* Sr$_6$Ge$_2$N [P2$_1$/c]: DFT-r2SCAN log moment slope with log volume -0.04, hydrostatic bulk modulus 25.2 GPa
* SnFe$_4$Ta [F$\bar{4}$3m]: DFT-r2SCAN log moment slope with log volume 0.92, hydrostatic bulk modulus 169 GPa
* CuY$_2$As [Amm2]: DFT-r2SCAN log moment slope with log volume 0.08, hydrostatic bulk modulus 83.9 GPa
* Ir$_3$Mn$_2$La [P6/mmm]: DFT-r2SCAN log moment slope with log volume 0.79, hydrostatic bulk modulus 166 GPa
* Al$_3$Y$_9$O$_2$ [P$\bar{3}$m1]: DFT-r2SCAN log moment slope with log volume 2.16, hydrostatic bulk modulus 72.0 GPa
* Co2SbTe3 [Pm]: DFT-r2SCAN log moment slope with log volume 2.39, hydrostatic bulk modulus 86.6 GPa
* V$_2$ZrTe$_6$ [C2/m]: r²SCAN+rVV10 log moment slope with log volume 0.39, hydrostatic bulk modulus 30.0 GPa
* Ni$_2$YLa$_3$ [C2/m]: DFT-r2SCAN log moment slope with log volume 2.69, hydrostatic bulk modulus 33.4 GPa
* Ga$_3$Fe$_5$Si$_2$ [Cmcm]: DFT-r2SCAN log moment slope with log volume 0.99, hydrostatic bulk modulus 130 GPa
* CrTi2Te6 [P-3m1]: r²SCAN+rVV10 log moment slope with log volume 0.39, hydrostatic bulk modulus 33.3 GPa
* AlFe$_2$Ge [Pm$\bar{3}$m]: DFT-r2SCAN log moment slope with log volume 4.04, hydrostatic bulk modulus 112 GPa
* GaMn [C2/m]: DFT-r2SCAN log moment slope with log volume 0.76, hydrostatic bulk modulus 91.8 GPa
* MgCoRhGe [F-43m]: DFT-r2SCAN log moment slope with log volume 2.06, hydrostatic bulk modulus 148 GPa
* In$_2$TiHf [P4/mmm]: DFT-r2SCAN log moment slope with log volume 2.89, hydrostatic bulk modulus 98.1 GPa
* Sn$_4$Y$_3$Sr$_2$ [P2$_1$/c]: DFT-r2SCAN log moment slope with log volume 0.33, hydrostatic bulk modulus 51.9 GPa
* SnZn$_2$Sr$_5$ [I4/mcm]: DFT-r2SCAN log moment slope with log volume -1.95, hydrostatic bulk modulus 25.3 GPa
* LaMnC [P-1]: DFT-r2SCAN log moment slope with log volume 2.10, hydrostatic bulk modulus 87.0 GPa
* Sc5Ge2Se2 [Cmce]: DFT-r2SCAN log moment slope with log volume 1.98, hydrostatic bulk modulus 81.2 GPa
* MoV$_4$Sb$_4$ [I4/m]: DFT-r2SCAN log moment slope with log volume 3.26, hydrostatic bulk modulus 59.7 GPa
* CrPt4Cu3 [I4/mmm]: DFT-r2SCAN log moment slope with log volume 0.81, hydrostatic bulk modulus 209 GPa
* Al$_8$Ir$_2$Mo [Immm]: DFT-r2SCAN log moment slope with log volume 0.69, hydrostatic bulk modulus 159 GPa
* ScPd$_3$O$_6$ [Cmmm]: DFT-r2SCAN log moment slope with log volume 0.07, hydrostatic bulk modulus 205 GPa
* AuTi$_4$C$_2$S [P$\bar{6}$m2]: DFT-r2SCAN log moment slope with log volume 2.90, hydrostatic bulk modulus 176 GPa
* Bi$_2$PdSc$_6$ [P$\bar{6}$2m]: DFT-r2SCAN log moment slope with log volume 0.58, hydrostatic bulk modulus 72.4 GPa